Computed values

gaseous VCl3(NiPr2)⁺ (singlet, cation of: trichloro(diisopropylamido)vanadium) was studied in ωB97X-D3(BJ) (remark: the ion is at best metastable), where its shortest centre–ligand V–Cl bond distance equals 2.064 Å, its longest center-to-ligand V–Cl distance equals 2.100 Å, its distance between V and N equals 1.712 Å, its minimum Cl-V-Cl angle equals 109 deg, its widest angle at vanadium between two V–Cl bonds equals 111 deg and its smallest ∠(Cl–V–N) equals 108 deg.